{"compound": "α-alane", "system": "uniaxially strained by -2% along [0001]", "method": "PET-OMAD-S (machine-learned potential)", "total energy per atom referenced to zero strain [meV per atom]": 0.743, "tension-positive uniaxial stress [GPa]": -1.811}